{"formula": "beta-SiBr4", "xc": "r²SCAN+D4", "computed electronic band gap [eV]": 4.7}
{"formula": "B2 F7 K1", "sg": "Pca21, #29", "case": "temperature: 300", "xc": "PET-MAD, anharmonic (SCPH), at 300 K, on a structure that the potential relaxed and DFT didn't", "mean atomic volume at room temperature by SCPH with a machine-learned force field (MLFF) [Å³/atom]": 14.26}